First-principles data

Formula	Case	Theory	Result
free pair of neutral bromine and rubidium atoms	lowest of the calculated electronic states	scalar-relativistic r²SCAN	highest occupied molecular orbital (HOMO) energy at r = 2.2 Å -4.65 eV; highest occupied molecular orbital (HOMO) energy at r = 2.4 Å -5.02 eV
an isolated pair of neutral Pd and Hf atoms	lowest electronic state found	scalar-relativistic r²SCAN	highest occupied molecular orbital (HOMO) energy at r = 0.35 Å -3.61 eV; highest occupied molecular orbital (HOMO) energy at r = 0.4 Å -3.29 eV; highest occupied molecular orbital (HOMO) energy at r = 0.45 Å -3.76 eV; highest occupied molecular orbital (HOMO) energy at r = 0.5 Å -3.67 eV; highest occupied molecular orbital (HOMO) energy at r = 0.6 Å -2.83 eV; highest occupied molecular orbital (HOMO) energy at r = 0.7 Å -4.00 eV
free pair of neutral boron and arsenic atoms	lowest of the calculated electronic states	scalar-relativistic r²SCAN	highest occupied molecular orbital (HOMO) energy at r = 0.35 Å -3.47 eV; highest occupied molecular orbital (HOMO) energy at r = 0.4 Å -4.70 eV; highest occupied molecular orbital (HOMO) energy at r = 0.45 Å -6.93 eV; highest occupied molecular orbital (HOMO) energy at r = 0.5 Å -7.87 eV; highest occupied molecular orbital (HOMO) energy at r = 0.6 Å -7.99 eV; highest occupied molecular orbital (HOMO) energy at r = 0.7 Å -7.74 eV
free pair of neutral germanium and palladium atoms	lowest of the calculated electronic states	scalar-relativistic r²SCAN	highest occupied molecular orbital (HOMO) energy at r = 0.7 Å -4.88 eV; highest occupied molecular orbital (HOMO) energy at r = 0.8 Å -5.32 eV; highest occupied molecular orbital (HOMO) energy at r = 0.9 Å -5.26 eV; highest occupied molecular orbital (HOMO) energy at r = 1 Å -4.92 eV; highest occupied molecular orbital (HOMO) energy at r = 1.1 Å -4.34 eV; highest occupied molecular orbital (HOMO) energy at r = 1.2 Å -4.13 eV
free pair of neutral xenon and lanthanum atoms	lowest of the calculated electronic states	scalar-relativistic r²SCAN	highest occupied molecular orbital (HOMO) energy at r = 3.75 Å -2.82 eV
an isolated pair of neutral Sc and Cu atoms	lowest electronic state found	scalar-relativistic r²SCAN	highest occupied molecular orbital (HOMO) energy at r = 0.2 Å -4.67 eV; highest occupied molecular orbital (HOMO) energy at r = 0.25 Å -3.53 eV; highest occupied molecular orbital (HOMO) energy at r = 0.3 Å -4.24 eV; highest occupied molecular orbital (HOMO) energy at r = 0.35 Å -5.09 eV; highest occupied molecular orbital (HOMO) energy at r = 0.4 Å -5.82 eV; highest occupied molecular orbital (HOMO) energy at r = 0.45 Å -4.78 eV
free pair of neutral magnesium and cesium atoms	lowest of the calculated electronic states	scalar-relativistic r²SCAN	highest occupied molecular orbital (HOMO) energy at r = 1.1 Å -2.86 eV; highest occupied molecular orbital (HOMO) energy at r = 1.2 Å -2.74 eV; highest occupied molecular orbital (HOMO) energy at r = 1.3 Å -2.65 eV; highest occupied molecular orbital (HOMO) energy at r = 1.4 Å -2.60 eV; highest occupied molecular orbital (HOMO) energy at r = 1.5 Å -2.60 eV; highest occupied molecular orbital (HOMO) energy at r = 1.6 Å -2.61 eV
an isolated pair of neutral K and V atoms	lowest electronic state found	scalar-relativistic r²SCAN	highest occupied molecular orbital (HOMO) energy at r = 0.2 Å -7.67 eV; highest occupied molecular orbital (HOMO) energy at r = 0.25 Å -5.40 eV; highest occupied molecular orbital (HOMO) energy at r = 0.3 Å -5.17 eV; highest occupied molecular orbital (HOMO) energy at r = 0.35 Å -3.73 eV; highest occupied molecular orbital (HOMO) energy at r = 0.4 Å -3.98 eV; highest occupied molecular orbital (HOMO) energy at r = 0.45 Å -5.45 eV
free pair of neutral helium and beryllium atoms	lowest of the calculated electronic states	scalar-relativistic r²SCAN	highest occupied molecular orbital (HOMO) energy at r = 1.2 Å -4.30 eV; highest occupied molecular orbital (HOMO) energy at r = 1.3 Å -4.39 eV; highest occupied molecular orbital (HOMO) energy at r = 1.4 Å -4.51 eV; highest occupied molecular orbital (HOMO) energy at r = 1.5 Å -4.64 eV; highest occupied molecular orbital (HOMO) energy at r = 1.6 Å -4.78 eV; highest occupied molecular orbital (HOMO) energy at r = 1.8 Å -5.03 eV
free pair of neutral hafnium and lead atoms	lowest of the calculated electronic states	scalar-relativistic r²SCAN	highest occupied molecular orbital (HOMO) energy at r = 1 Å -4.66 eV; highest occupied molecular orbital (HOMO) energy at r = 1.1 Å -4.49 eV; highest occupied molecular orbital (HOMO) energy at r = 1.2 Å -4.83 eV; highest occupied molecular orbital (HOMO) energy at r = 1.3 Å -5.07 eV; highest occupied molecular orbital (HOMO) energy at r = 1.4 Å -4.87 eV; highest occupied molecular orbital (HOMO) energy at r = 1.5 Å -4.72 eV
free pair of neutral sulfur and arsenic atoms	lowest of the calculated electronic states	scalar-relativistic r²SCAN	highest occupied molecular orbital (HOMO) energy at r = 0.5 Å -2.37 eV; highest occupied molecular orbital (HOMO) energy at r = 0.6 Å -2.93 eV; highest occupied molecular orbital (HOMO) energy at r = 0.7 Å -2.48 eV; highest occupied molecular orbital (HOMO) energy at r = 0.8 Å -2.40 eV; highest occupied molecular orbital (HOMO) energy at r = 0.9 Å -2.43 eV; highest occupied molecular orbital (HOMO) energy at r = 1 Å -2.49 eV
free pair of neutral nitrogen and gold atoms	lowest of the calculated electronic states	scalar-relativistic r²SCAN	highest occupied molecular orbital (HOMO) energy at r = 1.8 Å -6.89 eV